crystal & functional & remark & result \\
\hline
ScSb on top of Si (110) & r2SCAN with HSE06 band edges & this method failed its lab check & electron injection barrier 0.42 eV; hole injection barrier 0.70 eV \\
film of a-Ge$_{0.6}$Mg$_{0.4}$O$_{1.37}$N$_{0.15}$ on SiGe$_3$ & r2SCAN with hybrid band edges & a learned potential made the glass; this method failed its lab check & conduction band discontinuity (barrier for electrons) 1.176 eV; valence band discontinuity (barrier for holes) 3.507 eV \\
Pt(111) on SnO2(100) (rutile structure) & r2SCAN+rVV10 with HSE06 band edges & - & electron injection barrier 0.49 eV \\
Hf on top of GaN (0001) & r2SCAN with HSE06 band edges & this method failed its lab check & electron injection barrier 2.26 eV; hole injection barrier 0.89 eV \\
HoHg (110)/PtS (101) interface & r2SCAN+rVV10 with HSE06 band edges & this method failed a lab check: a barrier's change between two metals on one substrate; 4f levels left out & electron injection barrier 0.50 eV; hole injection barrier 1.07 eV \\
P4/mmm TiAlN2(001) [rock salt (100)] on I-42d AgGaS2(101) & r2SCAN+rVV10 with HSE06 band edges & this method failed a lab check: a barrier's change between two metals on one substrate & electron injection barrier 1.07 eV; hole injection barrier 1.20 eV \\
SrMg (110)/tetragonal PbTiO$_3$ (100) interface & r2SCAN+rVV10 with HSE06 band edges & this method failed a lab check: a barrier's change between two metals on one substrate & electron injection barrier 0.20 eV; hole injection barrier 2.66 eV \\
WP$_2$ (010)/Ag$_2$ZnSnS$_4$ (103) interface & r2SCAN+rVV10 with HSE06 band edges & this method failed a lab check: a barrier's change between two metals on one substrate & electron injection barrier 0.21 eV; hole injection barrier 1.11 eV \\
RhTe$_2$ on top of Si (110) & r2SCAN with HSE06 band edges & this method failed its lab check & electron injection barrier 0.57 eV; hole injection barrier 0.55 eV \\
HfPd$_3$ on top of GaN (000-1) & r2SCAN with HSE06 band edges & this method failed its lab check & electron injection barrier 0.69 eV; hole injection barrier 2.46 eV \\
Li (110)/BaAgP (10-10) interface & r2SCAN+rVV10 with HSE06 band edges & this method failed a lab check: a barrier's change between two metals on one substrate & electron injection barrier 0.27 eV; hole injection barrier 0.47 eV \\
W$_2$B on top of Ge (111) & r2SCAN with HSE06 band edges & this method failed its lab check & electron injection barrier 0.59 eV; hole injection barrier 0.06 eV \\